Simulation summary

## Be-doped polar orthorhombic ZrO₂ (Pca2₁) with Be on 6.25% of cation sites and charge-compensating vacancies on 3.12% of O sites, mechanically free, single Zr₃₀Be₂O₆₂ SQS, monodomain, long axis as 1, polarization as 3, sign of P taken from the fluorite reference
r2SCAN+rVV10 results
remark: not checked against measurements
piezoelectric constant e33: -0.95 C/m²
piezoelectric constant e31: -1.14 C/m²
piezoelectric constant e32: -1.29 C/m²
piezoelectric constant e15: -0.16 C/m²
piezoelectric constant e24: 0.58 C/m²

## gaseous PtBr3, name: platinum tribromide
PBE0-D3(BJ)//ωB97X-D3(BJ) results
remark: not checked against measurements
vertical ionization energy: 9.51 eV
adiabatic ionization energy: 9.65 eV
vertical electron affinity: 3.76 eV
adiabatic electron affinity: 3.90 eV
anion vertical detachment energy: 3.97 eV

## Y5Si3H (space group P63/mcm), r2SCAN structure
GGA-PBEsol results
remark: a lower, magnetic state may exist
ballistic conductance per area (across the (0001) plane): 0.314 ×10¹⁵ S/m²
ballistic conductance per area (across the (10-10) plane): 0.213 ×10¹⁵ S/m²
ballistic conductance per area (across the (11-20) plane): 0.215 ×10¹⁵ S/m²
ballistic conductance per area (across the (10-11) plane): 0.282 ×10¹⁵ S/m²

## amorphous Si3N4, one H2 molecule, at one cell's bottleneck, centred 1.38 Å from the nearest atom of the undisturbed glass, closest contact H to N 1.92 Å, at the transition state
r2SCAN+rVV10 results
remark: a learned potential made the glass; for the intact gas, which may also react with the glass; the gas reacts beyond the saddle
harmonic wavenumber of the guest with the glass held still (highest mode): 4250 cm-1
harmonic wavenumber of the guest with the glass held still (2nd highest mode): 1310 cm-1
harmonic wavenumber of the guest with the glass held still (3rd highest mode): 980 cm-1
harmonic wavenumber of the guest with the glass held still (4th highest mode): 820 cm-1
harmonic wavenumber of the guest with the glass held still (5th highest mode): 470 cm-1